Simulation summary

Ag2N2C2SO (space group Pm) / MACE-MPA-0+D3(BJ) (machine-learned potential) (remark: doubtful: it relaxed to a cell whose proportions differ from the given one's by over 8%) / K$_{0}$: 15 GPa
In$_{3}$Ba$_{2}$Ge (space group R$\bar{3}$m) / LDA / K$_{0}$: 45 GPa
Li$_{3}$Ba (space group Pmmm) / r2SCAN / K$_{0}$: 10 GPa
ordered Mg$_{0.5}$Hg$_{0.5}$PbAs$_{1.5}$P$_{0.5}$ (space group P1) / PBEsol / K$_{0}$: 49 GPa
RhIr$_{2}$Ru$_{3}$Mo$_{2}$ (space group Amm2) / PET-OMat-S (machine-learned potential) / K$_{0}$: 287 GPa
Mg2HgZn3Te6 (space group P3m1) / SevenNet-l3i5 (machine-learned potential) / K$_{0}$: 37 GPa
Ru$_{2}$VZr (space group P4/mmm) / PBEsol / K$_{0}$: 225 GPa
PbIn$_{2}$HgBr$_{4}$ (space group C2/m) / PET-OMat-S (machine-learned potential) / K$_{0}$: 10 GPa
WMoRhPt (space group Pmmm) / PET-OMAD-S (machine-learned potential) / K$_{0}$: 282 GPa
ordered ZrRhAs$_{0.5}$P$_{0.5}$ (space group P$\bar{4}$m2) / optB88-vdW / K$_{0}$: 152 GPa
AgCu$_{3}$YMg (space group R3m) / PBEsol / K$_{0}$: 102 GPa
ordered Ge$_{0.75}$Sn$_{0.25}$Se$_{0.25}$Te$_{0.75}$ (space group P4/mmm) / PBEsol / K$_{0}$: 54 GPa
Ga$_{2}$PdPtZr$_{2}$ (space group P$\bar{6}$m2) / PBEsol / K$_{0}$: 155 GPa
ordered Hg$_{0.25}$Mg$_{0.75}$S$_{0.5}$Se$_{0.5}$ (space group Pmm2) / PBEsol / K$_{0}$: 53 GPa
ordered HfTa$_{0.5}$Nb$_{1.5}$N$_{3}$ (space group R32) / SevenNet-l3i5 (machine-learned potential) / K$_{0}$: 271 GPa
ScInN (space group R-3m) / PBEsol / K$_{0}$: 57 GPa
Mo$_{2}$TiNb (space group F$\bar{4}$3m) / HSE06 / K$_{0}$: 213 GPa
TaSnMnS$_{6}$ (space group P3m1) / rVV10 / K$_{0}$: 42 GPa
K5AuO2Se (space group P4/mmm) / PBEsol / K$_{0}$: 26 GPa
Mg2AuNi (space group P4/mmm) / PET-OMat-S (machine-learned potential) / K$_{0}$: 85 GPa
PdPtCo$_{2}$Si$_{2}$ (space group P4mm) / PBEsol / K$_{0}$: 229 GPa
CdSbP (space group C2) / PET-MAD-S 1.6 (machine-learned potential) / K$_{0}$: 37 GPa
ZrSr$_{4}$Ba$_{2}$O$_{8}$ (space group I4/mmm) / rigid-ion Morse (force field) / K$_{0}$: 64 GPa
Hf$_{6}$N$_{2}$O (space group P$\bar{3}$1m) / HISS / K$_{0}$: 197 GPa